DFT results

LDA run on Ta5V2C7 (space group R-3m) finished: near-Fermi-level density of states (DOS, window half-width ≈ 0.4 eV) = 0.384 states/eV per atom
HSE06 run on SrCuP (space group P-6m2, No. 187) finished: near-Fermi-level density of states (DOS, window half-width ≈ 0.4 eV) = 0.091 states/eV per atom
optB88-vdW run on CdSnSeTe (space group R3m), neutral Te vacancy, 28-atom cell finished: near-Fermi-level density of states (DOS, window half-width ≈ 0.4 eV) = 0.244 states/eV per atom
PBEsol run on MgCu9Sn2 (space group R-3m), Zn substituting for Cu (site 1 of 3), 3.7% Zn finished: near-Fermi-level density of states (DOS, window half-width ≈ 0.4 eV) = 0.331 states/eV per atom
LDA run on Fe2Pt5Ni7 (space group P4/mmm, No. 123), Zn substituting for Ni (ZnNi) (site 3 of 4), doped with 14.3% zinc finished: near-Fermi-level density of states (DOS, window half-width ≈ 0.4 eV) = 1.293 states/eV per atom, spin polarisation of the electronic states near the Fermi level = -33.96 %, net spin magnetization integrated over the cell = 10.1 Bohr magnetons, maximum spin magnetic moment on a single atom = 2.712 Bohr magnetons
LDA run on Sr2Ir2InSi (space group P4mm, No. 99) finished: near-Fermi-level density of states (DOS, window half-width ≈ 0.4 eV) = 0.482 states/eV per atom
MS-B86bl run on AgCu4Sn (space group F-43m, No. 216), Al substituting for Sn (AlSn), 1/4 substitution finished: near-Fermi-level density of states (DOS, window half-width ≈ 0.4 eV) = 0.369 states/eV per atom
HSE06 run on Sc5Al3 (space group C2/m, No. 12) finished: near-Fermi-level density of states (DOS, window half-width ≈ 0.4 eV) = 0.656 states/eV per atom
LDA run on Ti3S2SeTe3 (space group R3) finished: near-Fermi-level density of states (DOS, window half-width ≈ 0.4 eV) = 0.539 states/eV per atom
HSEsol run on Ti3InS6 (space group P-3m1, No. 164) finished: near-Fermi-level density of states (DOS, window half-width ≈ 0.4 eV) = 0.286 states/eV per atom
r2SCAN run on TiTaIr2 (space group P4/mmm, No. 123), neutral vacancy on the Ti sublattice (VTi), 32-atom simulation cell finished: near-Fermi-level density of states (DOS, window half-width ≈ 0.4 eV) = 0.519 states/eV per atom
BEEF-vdW run on WRu2Ni (space group P4/mmm) finished: near-Fermi-level density of states (DOS, window half-width ≈ 0.4 eV) = 0.735 states/eV per atom
r2SCAN run on Ti4AgCu3Al4 (space group Amm2, No. 38), neutral vacancy on the Ti sublattice (VTi) (next to 2 Ag, 7 Al, 3 Cu and 4 Ti), 36-atom simulation cell finished: near-Fermi-level density of states (DOS, window half-width ≈ 0.4 eV) = 0.534 states/eV per atom, spin polarisation of the electronic states near the Fermi level = 3.87 %, net spin magnetization integrated over the cell = 14.12 Bohr magnetons, maximum spin magnetic moment on a single atom = 1.218 Bohr magnetons
PBEsol run on ScTe (space group P63/mmc), B substituting for Te (site 2 of 2), 1 in 16 finished: near-Fermi-level density of states (DOS, window half-width ≈ 0.4 eV) = 0.590 states/eV per atom
mBEEF run on Pt2Si3 (space group P63/mmc, No. 194), Au substituting for Pt (AuPt), 1/16 substitution finished: near-Fermi-level density of states (DOS, window half-width ≈ 0.4 eV) = 0.278 states/eV per atom
r2SCAN+SOC run on Sr3Ga3Al2 (space group P21/m), neutral Sr interstitial, 32-atom cell finished: near-Fermi-level density of states (DOS, window half-width ≈ 0.4 eV) = 0.311 states/eV per atom
r2SCAN run on Ta4N5 (space group I4/m, No. 87), C substituting for N (CN) (4-fold site), 1/20 substitution finished: near-Fermi-level density of states (DOS, window half-width ≈ 0.4 eV) = 0.171 states/eV per atom
SOGGA run on AlIn2Sb3 (space group Imm2) finished: near-Fermi-level density of states (DOS, window half-width ≈ 0.4 eV) = 0.349 states/eV per atom
r2SCAN run on La3ScZn4 (space group P4/mmm, No. 123) finished: near-Fermi-level density of states (DOS, window half-width ≈ 0.4 eV) = 0.951 states/eV per atom
HSEsol run on Nb6Mo5Rh (space group C2/m, No. 12), neutral vacancy on the Mo sublattice (VMo) (site 3 of 3), 24-atom simulation cell finished: near-Fermi-level density of states (DOS, window half-width ≈ 0.4 eV) = 0.536 states/eV per atom
PBEsol run on CuFeCo4Se8 (space group I-4m2), neutral Fe-on-Co antisite, 28-atom cell (remark: not the ground state; doubtful) finished: near-Fermi-level density of states (DOS, window half-width ≈ 0.4 eV) = 0.617 states/eV per atom, spin polarisation of the electronic states near the Fermi level = -9.22 %, net spin magnetization integrated over the cell = 3.537 Bohr magnetons, maximum spin magnetic moment on a single atom = 1.873 Bohr magnetons
PBEsol run on LaCu2GaGe (space group I4mm, No. 107) finished: near-Fermi-level density of states (DOS, window half-width ≈ 0.4 eV) = 0.392 states/eV per atom
r2SCAN run on ScHfZr5Ti (space group Amm2, No. 38) finished: near-Fermi-level density of states (DOS, window half-width ≈ 0.4 eV) = 0.920 states/eV per atom, ΔE_mix vs. Amm2 ScHfZr6 and Amm2 ScHfTi6 = 14.36 meV per atom
PBEsol run on Y3Ni8Ag (space group R3m, No. 160), Sr substituting for Y (SrY) (next to 12 Ni and 4 Y), 1/9 substitution finished: near-Fermi-level density of states (DOS, window half-width ≈ 0.4 eV) = 0.844 states/eV per atom
vdW-DF3-opt2 run on Zr4NO (space group I41md, No. 109) finished: near-Fermi-level density of states (DOS, window half-width ≈ 0.4 eV) = 0.498 states/eV per atom
r2SCAN run on MnFe3Al4 (space group P4/mmm), Ni substituting for Fe (site 2 of 2), 1 in 12 (remark: doubtful: the cells may be in different spin or electronic states, so their differences needn't come from the stated change) finished: near-Fermi-level density of states (DOS, window half-width ≈ 0.4 eV) = 0.586 states/eV per atom, spin polarisation of the electronic states near the Fermi level = -36.46 %, net spin magnetization integrated over the cell = 23.68 Bohr magnetons, maximum spin magnetic moment on a single atom = 3.401 Bohr magnetons
PBEsol run on Ir3NiB3 (space group R-3, No. 148), neutral vacancy on the Ni sublattice (VNi), 28-atom simulation cell finished: near-Fermi-level density of states (DOS, window half-width ≈ 0.4 eV) = 0.391 states/eV per atom
LDA run on WTiSi2C4 (space group P3m1, No. 156), Sn substituting for Si (SnSi) (site 2 of 2), doped with 12.5% tin finished: near-Fermi-level density of states (DOS, window half-width ≈ 0.4 eV) = 0.274 states/eV per atom
r2SCAN run on ZrTiMo2C4 (space group P-1), Ta substituting for Zr, 1 in 4 finished: near-Fermi-level density of states (DOS, window half-width ≈ 0.4 eV) = 0.303 states/eV per atom
r2SCAN+SOC run on Sr4TaTi3O12 (space group Im-3m), neutral Ti-on-Sr antisite, 40-atom cell finished: near-Fermi-level density of states (DOS, window half-width ≈ 0.4 eV) = 0.336 states/eV per atom
r2SCAN run on Mo12PtGe3 (space group Pmmm), As substituting for Ge (site 2 of 2), 1 in 6 finished: near-Fermi-level density of states (DOS, window half-width ≈ 0.4 eV) = 0.505 states/eV per atom
mBEEF run on ScSnTe (space group P4/nmm, No. 129) finished: near-Fermi-level density of states (DOS, window half-width ≈ 0.4 eV) = 0.445 states/eV per atom